First-principles data

CsRuO6Cl (P-1, #2) / r2SCAN (remark: the magnetic order is undecided) / maximum local magnetic moment: 0.57 μ_B / saturation magnetization: 0.00 T / E(lowest non-FM order) − E(FM): -1 meV per magnetic atom